Simulation summary

At the RPBE level, a pseudomorphic Zn overlayer on TiN(111) with a complete O layer occupying the next N lattice sites (remark: the same calculation in r2SCAN+rVV10 missed its lab check on wetting; an idealized termination) shows an incremental formation energy per atom of layer 1 vs. unstrained bulk metal (negative values indicate wetting) of 0.29 eV, a ΔE$_{f}$ (ML 2) per atom vs. unstrained bulk metal of 0.13 eV, a ΔE$_{f}$ (ML 3) per atom vs. unstrained bulk metal of 0.08 eV, a change in surface free energy from the first ML at 0 K, with the metal chemical potential set to the bulk metal of 0.60 J m⁻² and an average energy per atom to desorb the whole first monolayer as free atoms of 0.45 eV. According to RPBE on r²SCAN geometries, one impact of a neutral 25 eV Ar atom on chlorinated monoclinic HfO2(-111), with 2.3 terminal Cl and 6.9 bridging Cl per nm² (incident along the normal, aimed at a point 0.1 Å from the highest atom, which is Cl, on a line that passes 0.07 Å from Cl 2.1 Å above the top and 0.70 Å from Hf 0.2 Å below the top, slab at 0 K) (remark: not checked against measurements; one trajectory, not a mean) has an energy of the relaxed post-impact slab and all outgoing species at rest, relative to the initial slab plus the isolated projectile of 1.40 eV. According to r²SCAN, interstitial O in amorphous In-Ga-O with an In/Ga atomic ratio of 2/1 (at a site where it rests at charge 0 as a peroxide ion, with O bonded to In at 2.15 Å, In at 2.15 Å, and O bonded to Ga at 1.93 Å, In at 2.30 Å) (remark: a learned potential made the glass; not checked against measurements, and a related check on crystals missed; a single hole may be bound too weakly; one site in one model) has an acceptor level (0/-) below E$_{c}$ of 0.02 eV, a double acceptor level (-/2-) below E$_{c}$ of 0.74 eV, an acceptor level (0/-) above E$_{v}$ of 1.51 eV and a double acceptor level (-/2-) above E$_{v}$ of 0.80 eV. According to HSE06-D3(BJ)//r²SCAN+rVV10, bis(ethylcyclopentadienyl)ruthenium adsorbed on a full inhibitor layer of HCOOH (bound by HCOOH + OH* → CHO2* + H2O; 4.1 per nm²), less one molecule per cell, on amorphous SiO$_{2}$ surface bearing 4.1 OH groups per nm² (1.45 nm² cell) (remark: not checked against measurements; one patch of a glass that a learned potential made; the slab has a lower form) has an energy change on adsorption of the intact molecule (negative if bound) of -0.90 eV. At the r²SCAN+rVV10 level, AlN:Ca,Ge (12.5 and 12.5 cat%, respectively), layered hexagonal structure with the layers fixed flat (stress-free, one quasi-random Al36Ca6Ge6N48 cell) shows an ECN of Al of 4.3, an average first-shell bond length of Al of 1.952 angstrom, an ECN of Ge of 4.5, an average first-shell bond length of Ge of 1.942 angstrom, an ECN of Ca of 4.8 and an average first-shell bond length of Ca of 2.233 angstrom. According to PBE0-D3(BJ)//ωB97X-D3(BJ), gaseous HfI(NMe2) (name: (dimethylamido)iodohafnium) (remark: not checked against measurements) has a vertical IE of 6.60 eV, an IP_ad of 6.33 eV and an adiabatic electron affinity (AEA) of 0.77 eV. According to r²SCAN+rVV10//rev-vdW-DF2, the reaction CO* → C* + O* on Ir(211) precovered with 3.7 O per nm² (1.09 nm² cell) (remark: the same calculation in rev-vdW-DF2 missed its lab check on clean surfaces' barriers) has an activation energy from the adsorbed reactant of 2.70 eV, a reverse E$_{a}$ relative to isolated adsorbed products of 0.78 eV, a transition-state energy referenced to the vapor-phase reactant of 0.43 eV and a TS energy shift, covered minus clean surface, gas-referenced of 1.04 eV. According to B2GP-PLYP-D3(BJ)//ωB97X-D3(BJ), the gas-phase dissociative ionization e⁻ + InCl3(thf) → InCl3⁺ + THF + 2 e⁻ (thf: tetrahydrofuran) (remark: not checked against measurements) has a thermodynamic threshold energy at 0 K of 12.24 eV. At the collision theory for hard spheres 5 Å across level, the gas-phase abstraction Cu(iPr-amd) + OH → Cu(CH3CH(CH3)NC(CH3)NC(CH3)CH3) + H2O (iPr-amd: N,N'-diisopropylacetamidinate) (remark: not checked against measurements; no saddle was found, and the real rate may be far lower; the pair may be trapped as a complex) shows a log10 k$_{∞}$ at 100 °C (upper limit, k$_{∞}$ in cm³ molecule⁻¹ s⁻¹) of -9.3, a log10 k$_{∞}$ at 200 °C (upper limit, k$_{∞}$ in cm³ molecule⁻¹ s⁻¹) of -9.2, a log10 k$_{∞}$ at 300 °C (upper limit, k$_{∞}$ in cm³ molecule⁻¹ s⁻¹) of -9.2 and a log10 k$_{∞}$ at 400 °C (upper limit, k$_{∞}$ in cm³ molecule⁻¹ s⁻¹) of -9.1. At the ωB97X-D3(BJ) level, gaseous VO(NH2)⁺ (doublet, cation of: amidooxovanadium) shows a charge on the V atom from Hirshfeld population analysis (HPA) of 1.07 e, a charge on the O atom from Hirshfeld population analysis (HPA) of -0.19 e, a Hirshfeld charge of the amido ligand of 0.12 e, a spin population (Hirshfeld) of the vanadium atom of 1.16, a spin population (Hirshfeld) of the oxygen atom of -0.08 and an amido ligand spin population (Hirshfeld) of -0.08. At the LAK on r²SCAN geometries level, an O atom (bonded to 1 In and 3 Zn; 3.51 Å from the defect) at interstitial H (charge +1; as a hydroxyl; nearest metals Zn at 2.5 Å, Zn at 2.5 Å, Zn at 2.5 Å, In at 2.6 Å and In at 2.7 Å) in amorphous In-Ga-Zn-O (In:Ga:Zn = 2:1:2) (remark: such values missed their lab check; a learned potential made the glass; the structure isn't a minimum in HSE06; the sign means little, as η is near 1) shows a C_Q(¹⁷O) of 1.34 MHz. At the RPBE//r²SCAN+rVV10 level, the etch step H(g) → H (on the site's own Si), with the surface's Si-Si (the named bond) parted, which frees SiH2(OH)2 (the first reaction of H• near the Si-Si back bond of (*Si)SiH(OH)2) on Si(111) capped by a monolayer of H, one on each topmost Si (1.15 nm² cell) (remark: not checked against measurements) shows an adsorption energy of the reactant in the initial state, negative when bound of 0.09 eV. At the rev-vdW-DF2 level, MoCl$_{5}$/Mo$_{3}$Si(110) (Si-terminated) (remark: this method missed its lab check on binding energies) shows a harmonic ΔG$_{ads}$ at 200 °C, 10 Pa of -2.24 eV, a harmonic ΔG$_{ads}$ at 300 °C, 10 Pa of -1.95 eV and a harmonic ΔG$_{ads}$ at 400 °C, 10 Pa of -1.66 eV. At the rev-vdW-DF2 level, Al(C$_{2}$H$_{5}$)$_{3}$I adsorbed on Al-terminated γ-TiAl(110) shows a nearest surface Al distance from adsorbate C of 2.44 angstrom, a nearest surface Al distance from adsorbate I of 2.76 angstrom, a longest Al–C bond in the adsorbed species of 2.05 angstrom, a max. C-C bond length (adsorbate) of 1.54 angstrom and an intra-adsorbate Al–I bond length of 2.81 angstrom. At the PBE0-D3(BJ) on r²SCAN+rVV10 geometries level, the reaction Si-O + HF → Si-F + H-O of one molecule with one Si-O bond in OSG (SiCOH) with a Si-CH$_{2}$-Si to Si-O-Si ratio of 1:3 (Si$_{32}$C$_{16}$O$_{48}$H$_{32}$ cell) (at one 1.62 Å bond picked for a low transition state, with the attacked Si bonded to 3 O and 1 C, and the leaving O to 2 Si at an angle of 127° to the bond) (remark: barely checked against measurements; the glass is a bond-switching model; probably about 0.2 eV too low, to judge by coupled cluster on molecules; the attacked bond doesn't fully break) shows a transition-state energy relative to the gas-phase molecule and pristine glass of 0.59 eV and a barrier to reaction from the molecule's energetically most favourable state beside the bond of 1.11 eV. At the HSE level, the C interstitial (C$_{\mathrm{i}}$) in zinc blende SiGe (an ordered alloy, charge +1, spin 1/2, about C2v symmetry, nucleus: C with 2 Si at 1.84 Å and 1 Ge at 1.88 Å, part of the defect and with the most spin) (remark: sensitive to the k-mesh) shows a Voronoi atomic spin population ρ of 0.585 electrons, a PAW-sphere s spin population of the atom of 0.019 electrons and a spin-up minus spin-down p occupation in the atom's PAW sphere of 0.295 electrons.